DFT results

Crystal & Symmetry & Case & Theory & Result \\
\hline
YSI & Pmmn & - & HSE06+D3 & theoretical bandgap 3.7 eV \\
TaV$_{2}$SiC$_{4}$ & P3m1 & under 4.5 GPa & DFT (LDA) & V/N 11 Å³/atom \\